Hf2CrAuC [P4/mmm], at a pressure of 4 GPa | r2SCAN meta-GGA (remark: without LO-TO splitting) | maximum zone-center phonon frequency (no LO-TO splitting): 797 cm^-1
InAuAs2 [P2/m] | DFT-LDA | DOS within ~0.2 eV of E_F: 0.401 states/eV per atom